otherwise H-covered diamond(111), reaction PH2* → PH* + H* (decomposition of an adsorbed fragment; the group's H moves to a surface C atom that is two bonds from its site) at two neighbouring top atoms (C-PH2 and bare C), 0.88 nm² cell by r²SCAN+rVV10 (remark: charges from the smooth valence density) => Bader atomic charge on the reacting C centre at the saddle point -0.09 e, Bader atomic charge on the reacting P centre at the saddle point 0.82 e, Bader atomic charge on the reacting H centre at the saddle point -0.06 e
Ga-Zn-O in the amorphous phase (Ga:Zn at. ratio 2:1), O atom (of a hydroxyl; neighbours Ga at 1.92 Å (which has 4 O), Zn at 2.05 Å (3 O), Zn at 2.28 Å (5 O); H at 1.008 Å; 1.01 Å from the defect) at interstitial H (charge -1; as a hydroxyl; nearest metals Ga at 2.3 Å, Zn at 2.4 Å, Ga at 2.5 Å, Ga at 2.5 Å and Zn at 2.7 Å) by HSE06 on r²SCAN geometries (remark: such values missed their lab check; a learned potential made the glass; metals trap two of the electrons; includes a lasting rearrangement of the glass; the sign means little, as η is near 1) => NQCC C_Q for ¹⁷O 3.68 MHz, asymmetry parameter η of the electric field gradient tensor 0.94
hafnon (HfSiO4), La_Hf, net charge +1, spin quantum number 1, approx. C1 local symmetry by PBEsol on HSE06 geometries (remark: the defect's images may have set the spin's place) => integrated spin density summed over all Hf sites -0.03 electrons, integrated spin density summed over all La sites 0.01 electrons, integrated spin density summed over all O sites 2.03 electrons, integrated spin density summed over all Si sites -0.01 electrons
sinoite (Si2N2O), Ni_Si, overall spin moment 4 μB when the defect charge is 0, 3 μB when it is -1 by DD-r²SCAN (remark: the spin is unsure; such values missed their lab check) => E_em^vert (e⁻ capture, initial q = 0) 5.13 eV, vertical optical ionization energy, electron to the conduction band, initial charge state -1 7.04 eV, vertical emission energy for radiative hole capture at charge state -1 1.01 eV, vertical photoionisation energy for hole release from charge state 0 2.92 eV
amorphous In-Ga oxide (In:Ga = 1:2), Ga atom (bonded to 4 O at 1.80 to 1.90 Å) (the 5th highest in coupling of 5 such), defect-free, quenched sample 6 by LAK on r²SCAN geometries (remark: such values missed their lab check; a learned potential made the glass) => ⁷¹Ga quadrupolar coupling constant C_Q -20.5 MHz
Si0.75Ge0.25(001)-2×1 (clean), gain peak (mostly the antisymmetric P-H stretch of PH2 bonded to Si) in the infrared difference spectrum (after less before, reacting groups only, field normal to the surface, 20 cm-1 line width) of the step PH3(g) → PH2* + H* (at the two atoms of one dimer (bare Si and bare Si)), 2.4 nm² per periodic cell by r²SCAN+rVV10 (remark: the product may have lower forms) => ν̃_harm 2355 cm-1
monoclinic HfO2(-111) with hydroxyl coverages of 2.3 OH/nm² (terminal) and 2.3 OH/nm² (bridging), reaction O-H* + MoCl5 → O-MoCl4* + HCl (first ligand exchange), in-plane supercell area 1.31 nm² by rev-vdW-DF2//r²SCAN+rVV10 (remark: r2SCAN+rVV10 missed its lab check on barriers; a higher saddle may lie on the way; a lower path may exist; other bonds change too) => E_a from the adsorbed state 1.26 eV
α-quartz SiO2 (P3221), F on O's site next to Hf on Si's site, net spin 1 μB at charge 0 and 0 μB at charge -1, in a metastable form at charge -1 by DFT-HSE06 (remark: it has rearranged away from the named sites; one charge is never the lowest (negative U)) => (−1/0) CTL above the VBM 4.63 eV, (−1/0) CTL below the CBM 3.20 eV